DFT results

Sc₄As₃Te (space group P6₃/mmc) was studied in r²SCAN+SOC (remark: doubtful: it includes the strain energy of another functional's geometry), where its formation energy from the elements equals -1.60 eV/atom.
A (100)-oriented surface of InAsO₄ (indium orthoarsenate) (space group I4₁/amd) (10.3-Å-thick slab) was studied in GAM, where its E_vac − E_VBM equals 7.68 eV.
A (110)-oriented film of SnAu (about 15 Å thick, with indium in place of the outermost tin) was studied in HSE06, where its work function φ equals 4.29 eV.
As measured, Ta2O5 (β) has a formation enthalpy of -489 kcal/mol (powder, 298.15 K, combustion bomb calorimetry). Within PBEsol, Ta₂O₅ (ditantalum pentoxide) (space group C2/m) is found to have a formation energy from the elements of -2.77 eV/atom.
CaAlSi (space group I4₁md) was studied in r2SCAN, where its density of electronic states g(E) within roughly 0.2 eV on either side of the Fermi level equals 0.326 states/eV per atom, its VRH shear modulus G equals 47.04 GPa, its isotropic Young's modulus in the Voigt–Reuss–Hill (VRH) scheme equals 113.6 GPa, its single-crystal elastic constant C11 equals 117.3 GPa, its single-crystal elastic constant C12 equals 25.09 GPa and its single-crystal elastic constant C13 equals 35.50 GPa.
Within PBEsol, a neutral Si monovacancy in Hf₃SiC (space group Cmcm) (vs. pure elements, 30 atoms/cell) is found to have an energy of formation of 3.48 eV.
A neutral Rb monovacancy in Rb₃OI (space group P6₃/mmc) (supercell size: 30 atoms) was studied in HSE06, where its calculated largest spacing between adjacent energy levels near the Fermi level equals 1.276 eV, its calculated ε(lowest unoccupied) − ε(highest occupied) equals 0.441 eV, its net spin magnetization integrated over the cell equals 1 Bohr magnetons and its maximum local spin moment equals 0.480 Bohr magnetons.
Within optPBE-vdW, Ti substituting for Sc (4-fold site) in Sc2ZnO4 (space group R3m) (1 in 8) is found to have a net spin magnetization integrated over the cell of 0.998 Bohr magnetons and a maximum local spin moment of 0.765 Bohr magnetons.
A Hg dopant on an In site in InFeB₂O₆ (space group R3̄) (sublattice concentration 1/7) was studied in PBEsol (remark: not the ground state), where its net spin magnetization integrated over the cell equals 34 Bohr magnetons and its maximum local spin moment equals 3.973 Bohr magnetons.
Within r2SCAN, a Ga dopant on a Ge site in Mn₂Co₃Ge (space group P3̄m1) (sublattice concentration 1/6) is found to have a density of electronic states g(E) within roughly 0.4 eV on either side of the Fermi level of 0.567 states/eV per atom, a spin polarisation near the Fermi level of 50.78 %, a net spin magnetization integrated over the cell of 53.23 Bohr magnetons and a maximum local spin moment of 3.200 Bohr magnetons.
In experiments on undoped Zn2SiO4 (willemite, R-3), the band gap is 5.4 eV. Within LDA, a Mg dopant on a Zn site in zinc orthosilicate phase II (sublattice concentration 1/8) is found to have a calculated largest spacing between adjacent energy levels near the Fermi level of 2.951 eV and a calculated ε(lowest unoccupied) − ε(highest occupied) of 2.951 eV.
Within r²SCAN+rVV10, Ge₂SbTe₃ (space group P2₁/m) is found to have a density of electronic states g(E) within roughly 0.4 eV on either side of the Fermi level of 0.246 states/eV per atom.
Y₄SiSb₂ (space group I4̄2d) was studied in r²SCAN+D3(BJ), where its density of electronic states g(E) within roughly 0.4 eV on either side of the Fermi level equals 0.770 states/eV per atom.
Cu substituting for Co in RbCoCl3 (space group P63/mmc) (1 in 6) was studied in PBEsol, where its unit-cell parameter a equals 6.924 Å, its cell parameter along the c axis equals 5.754 Å, its average distance from the impurity site to the 6 nearest atoms equals 2.426 Å and its ΔV/V (per-atom volumes) equals 0.192 %.
Ag₂SiSe₃ (space group P2₁/c) was studied in r2SCAN, where its formation energy from the elements equals -0.34 eV/atom.
Within LDA, the (100) surface of Sr2SnSb2 (space group P4/mbm) (8.2 Å film) is found to have a work function φ of 2.99 eV.
Pb₄SnS₃Se₂ (100) (space group Imm2) (8.4-Å-thick slab) was studied in HSE06, where its mean nearest-neighbor separation equals 2.731 Å, its z_max − z_min of the slab's atomic positions equals 6.540 Å and its min. internuclear distance equals 2.593 Å.
Within HSE06, a neutral Sb-on-Ni antisite (site 1 of 2) in Ni₆InSb (space group P6̄m2) (supercell size: 24 atoms) is found to have a density of electronic states g(E) within roughly 0.4 eV on either side of the Fermi level of 0.430 states/eV per atom.
Within r²SCAN+rVV10, Zr substituting for Nb in CrTa2NbC4 (space group R3m) (1 in 4) (remark: doubtful: it includes the strain energy of another functional's geometry) is found to have an energy of substitution of -0.75 eV.
In the lab, K2Bi8Se13 (β, P21/m) shows an optical gap of 0.54 eV (approximate value, optical). K2Bi8Se13 (space group P-1) was studied in r²SCAN+D3(BJ)-ATM, where its calculated largest spacing between adjacent energy levels near the Fermi level equals 1.126 eV and its calculated ε(lowest unoccupied) − ε(highest occupied) equals 1.126 eV.
Within r2SCAN, Mg₄La₂PtPd (space group Amm2) is found to have a density of electronic states g(E) within roughly 0.2 eV on either side of the Fermi level of 0.509 states/eV per atom.
A Se dopant on a P site in Cr₆AlP (space group Pm3̄) (sublattice concentration 1/4) was studied in r²SCAN+SOC, where its density of electronic states g(E) within roughly 0.4 eV on either side of the Fermi level equals 0.684 states/eV per atom.
Within MACE-MPA-0+D3(BJ) (machine-learned potential), a neutral H interstitial in In5GaTeSe5 (space group P3m1) (36-atom cell, from the pure elements) is found to have an energy of formation of 0.73 eV.
A Ca dopant on an Ag site in Ag₃NO₃Se (space group R3c) (sublattice concentration 1/12) was studied in r²SCAN+D3(BJ)-ATM+SOC (remark: doubtful: it includes the strain energy of another functional's geometry), where its energy of substitution equals -4.52 eV.
Within PBEsol, LiScPdGe (110) (space group F4̄3m) (6.6-Å-thick slab) is found to have a surface energy γ of 1.32 J m-2.
Y₂Fe₃Si (101̄0) (space group P6₃/mmc) (4.4-Å-thick slab) was studied in r2SCAN, where its density of electronic states g(E) within roughly 0.2 eV on either side of the Fermi level equals 0.816 states/eV per atom and its spin polarisation near the Fermi level equals -37.98 %.
Within PBEsol, Au₂Zn₂In (space group I4/mmm) is found to have a density of electronic states g(E) within roughly 0.4 eV on either side of the Fermi level of 0.313 states/eV per atom.
A Mo dopant on a Zr site (site 1 of 2) in ScHfZr₆ (space group P6̄m2) (sublattice concentration 1/18) was studied in PET-OMat-S (machine-learned potential), where its energy of substitution equals 1.06 eV.
A Sb dopant on an Ir site (next to 3 Ir and 7 Si) in Ir₄Si₅ (space group P2₁/m) (sublattice concentration 1/16) was studied in r2SCAN, where its density of electronic states g(E) within roughly 0.4 eV on either side of the Fermi level equals 0.186 states/eV per atom.
TaV₂N (001) (space group C2/m) (5.6-Å-thick slab) was studied in MACE-MPA-0 (machine-learned potential), where its surface energy γ equals 2.71 J m-2.
Within r2SCAN, the (11-20) surface of MgCd2Sn2Se5 (space group R3m) (6.1 Å film) is found to have an electron affinity of 4.48 eV.
Within r2SCAN, CsUAuTe₃ (110) (space group Cmcm) (12.5-Å-thick slab) is found to have a net magnetic moment μ of 0.33 μB/atom.